First-principles data

InGaO₃ (R3c) was studied in GGA-PBEsol, where its lattice parameter a equals 5.261 Å, its lattice parameter c equals 13.80 Å, its density ρ equals 7.003 g/cm3, its mean NN distance equals 1.978 Å and its mean bond length at the In site for 6-fold coordination equals 2.182 Å. Within r²SCAN, In substituting for Ti (3-fold site) in NaBiTi2O6 (R3) (1 in 8) is found to have a computed widest band gap in the vicinity of the Fermi level of 2.457 eV and a computed ε(lowest unoccupied) − ε(highest occupied) of 0.368 eV. In experiments on undoped Na0.5Bi0.5TiO3 (alloy, R3c), the optical gap is 3.03 eV (ceramic, direct-gap Tauc plot, UV-visible Tauc plot). Ba₄Si₅Ge₃ (C2) was studied in PET-OMat-S (machine-learned potential), where its modulus of rigidity (Hill average) equals 25.08 GPa, its isotropic Young's modulus in the Voigt–Reuss–Hill (VRH) scheme equals 62.35 GPa, its highest zone-center phonon frequency of the computed cell equals 373.3 cm⁻¹ and its energy relative to the composition-weighted average of BaGe₂ and BaSi₂ in their I41/amd forms equals 13.89 meV/atom. W₂GeSi₃ (Amm2) was studied in PET-OMat-S (machine-learned potential), where its E_f equals -0.2 eV/atom. Within GGA-PBEsol, O substituting for F in PbF2 (Immm) (under +1.6% of biaxial strain in the (110) plane, 12.5% O) is found to have a lattice parameter a of 4.021 Å, a cell length b of 4.234 Å, a lattice parameter c of 5.988 Å, an average bond length at the dopant site (4 nearest neighbors) of 2.441 Å and a volume change per atom of -1.717 %. Within GGA-PBEsol, a neutral interstitial H atom in Cs₂AgYBr₆ (Fm3̄m) (30-atom supercell) is found to have a max. displacement of host atoms of 0.121 Å. Within DFT-LDA, a neutral Sn-on-Si antisite (site 1 of 7) in SnGe₄Si₇ (P1) (24-site supercell, all Δμ = 0 relative to the elemental phases) (remark: doubtful: it includes the strain energy of another functional's geometry) is found to have a defect formation enthalpy ΔHf of 0.4 eV. Al₄As₃PO₁₆ (I4̄) was studied in DFT-LDA (remark: doubtful: it includes the strain energy of another functional's geometry), where its E_f equals -2.3 eV/atom.